self-trapped hole center in the peroxide configuration (q = +2) in a-InGaZnO4 (quench rate 3 K ps⁻¹), within a few Å of a VBM O site, initial bond lengths: O–Ga 1.80 Å, O–Zn 1.91 and 1.98 Å by r2SCAN (remark: a learned potential made the glass; not checked against measurements, and a related check on crystals missed; one site in one model; the holes would rather be in the valence band) → transition level (+2/0) below Ec 1.69 eV, transition level (+2/0) above Ev -0.14 eV